DFT results

harmonic transition-state theory on rev-vdW-DF2 run on the reaction Cu(P(CH3)3)(Cp)* → Cu(P(CH3)3)* + (Cp)* on Al-terminated θ-CuAl2(001) precovered with 15.9 Al per nm², 1.83 nm² cell (remark: this method missed its lab check on clean surfaces' barriers; the saddle has no imaginary mode on a rigid slab; the saddle is mainly another motion than the bond's breaking; may be too fast, as any rise to the separated fragments isn't counted) finished: log10 of the reaction probability per collision from the gas (300 °C) = 0.0
harmonic transition-state theory on RPBE//rev-vdW-DF2 run on the reaction Ru(hfac)2(CO)2* → Ru(CF3C(O)CC(CF3)O)(hfac)(CO)2* + H* on Ru(0001) precovered with 0.6 hfac per nm², 1.59 nm² cell, hfac: hexafluoroacetylacetonate (remark: any barrier to entering the layer is left out; may be too fast, as any rise to the separated fragments isn't counted) finished: log10 of the reaction probability per collision from the gas (300 °C, if the layer doesn't block it) = -30.3
harmonic transition-state theory on RPBE//rev-vdW-DF2 run on dissociation of adsorbed N2H4 into 2 adsorbed NH2 on Mo(110) at an acac precoverage of 2.3 nm⁻², 1.75 nm² cell, acac: acetylacetonate (remark: the layer has a lower arrangement that the search missed; any barrier to entering the layer is left out) finished: log10 of the reaction probability per collision from the gas (300 °C, if the layer doesn't block it) = -2.9
harmonic transition-state theory on r2SCAN+rVV10//rev-vdW-DF2 run on Si3H8* dissociation into SiH3SiH2SiH2* and H* on the Si-terminated (112) surface of tetragonal WSi2 with 8.0 preadsorbed Cl atoms per nm², lateral cell area: 1.24 nm² (remark: the same calculation in rev-vdW-DF2 missed its lab check on clean surfaces' barriers; the layer has a lower arrangement that the search missed; the surface itself rearranges; counts from the reactant's rearranged layer; the top may be too high, as its layer is in a higher form than the reactant's; may include a further rebuilding of the surface; any barrier to entering the layer is left out) finished: log10 of the reaction probability per collision from the gas (300 °C, if the layer doesn't block it) = -9.1